First-principles data

At the PBEsol at r2SCAN's lattice level, Au on Si's site next to interstitial H in diamond cubic Si (Fd-3m) (charge 0, Cs symmetry, local vibrational mode: the highest of 2, mainly a stretch of Au-H) (remark: the ground state's spin is unsure) shows a harmonic wavenumber (64-site cell, one k-point) of 1545 cm-1. According to r2SCAN+rVV10, the band of the bend of OH bonded to Si (the 2nd highest in wavenumber of 3 such; one mode per cell) at the reacting site after the step O-H* + SiMe2(NMe2)2 → O-SiMe2(NMe2)* + HNMe2 on α-cristobalite SiO2(101) with 4.9 single silanols per nm² (1.6 nm² cell) (remark: such values missed their lab check in r2SCAN+rVV10; the product may have lower forms) has a harmonic wavenumber of 1045 cm-1 and a harmonic wavenumber with D in place of H of 794 cm-1.